First-principles data

| Formula | Theory | Remark | Result |
|---|---|---|---|
| film of orthorhombic Zn$_{2}$SnO$_{4}$(100) [spinel (110)] on β-SiB$_{3}$(010) | r2SCAN+rVV10 | - | interfacial work of separation 3.40 J/m2; minimum atom–atom distance between film and substrate 1.49 Å; interface dipole -1.08 eV |
| film of hexagonal InGaO$_{3}$(11-20) on tetragonal LaOBr(001) | r2SCAN+rVV10 | - | interfacial work of separation 0.467 J/m2; minimum atom–atom distance between film and substrate 2.76 Å; interface dipole 0.624 eV |
| film of tetragonal CrO$_{2}$(100) on bct In(001) | r2SCAN+rVV10 | - | interfacial work of separation 1.91 J/m2; minimum atom–atom distance between film and substrate 2.11 Å; CPD 2.34 eV |
| film of cubic BaF$_{2}$(110) on tetragonal KN$_{3}$(001) | r2SCAN+rVV10 | - | interfacial work of separation 0.235 J/m2; minimum atom–atom distance between film and substrate 2.74 Å; interface dipole 0.0245 eV |
| Ni(001) in contact with ZnO(10−10) | r2SCAN+rVV10 | this method failed a lab check: a work of adhesion's change between two substrates | interfacial work of separation 2.19 J/m2; min(W$_{sep}$, 2γ_metal) 2.19 J/m2; contact angle 104 ° |
| film of tetragonal BaMoO$_{4}$(001) on trigonal BaSb$_{2}$O$_{6}$(10-12) | r2SCAN+rVV10 | - | interfacial work of separation 0.961 J/m2; minimum atom–atom distance between film and substrate 2.07 Å; interface dipole -0.664 eV |
| film of orthorhombic FeAl$_{3}$Si$_{2}$(001) on B1 MgO(100) | r2SCAN+rVV10 | this method failed a lab check: work of separation | interfacial work of separation 1.28 J/m2 |
| P-3m1 Sc2C(0001) on Fm-3m CaF2(111) | r2SCAN+rVV10 | this method failed a lab check: work of separation | interfacial work of separation 0.824 J/m2 |
| P42/nmc ZrO2(100) on P63mc AlN(11-20) | r2SCAN+rVV10 | - | interfacial work of separation 2.07 J/m2; minimum atom–atom distance between film and substrate 1.79 Å; interface dipole -1.70 eV |
| film of hexagonal NbSe$_{2}$(0001) on tetragonal NbP(101) | r2SCAN+rVV10 | - | interfacial work of separation 1.21 J/m2; minimum atom–atom distance between film and substrate 2.34 Å; CPD 1.22 eV |
| film of wurtzite-stannite Cu$_{2}$CdSiSe$_{4}$(010) on hexagonal SrAgP(10-10) | r2SCAN+rVV10 | - | interfacial work of separation 0.557 J/m2; minimum atom–atom distance between film and substrate 2.25 Å; interface dipole 0.484 eV |
| film of hexagonal TaB$_{2}$(0001) on hexagonal AlN(11-20), coincidence cell 3 | r2SCAN+rVV10 | this method failed a lab check: work of separation | interfacial work of separation 2.66 J/m2 |
| film of monoclinic YTaO$_{4}$(010) on monoclinic YNbO$_{4}$(010) | r2SCAN+rVV10 | - | interfacial work of separation 2.09 J/m2; minimum atom–atom distance between film and substrate 2.34 Å; interface dipole 0.110 eV |
| film of trigonal Hf$_{2}$N$_{2}$S(01-11) on rhombohedral perovskite CsGeI$_{3}$(11-20) | r2SCAN+rVV10 | - | interfacial work of separation 0.257 J/m2; minimum atom–atom distance between film and substrate 3.08 Å; interface dipole 0.529 eV |
| film of B1 MgO(100) on orthorhombic Rb$_{2}$PtS$_{2}$(011) | r2SCAN+rVV10 | - | interfacial work of separation 0.385 J/m2; minimum atom–atom distance between film and substrate 2.94 Å; interface dipole 0.841 eV |
| film of face-centered cubic Pt(111) on fcc Ni(110), coincidence cell 3 | r2SCAN+rVV10 | - | interfacial work of separation 4.46 J/m2; minimum atom–atom distance between film and substrate 2.44 Å; CPD 1.50 eV |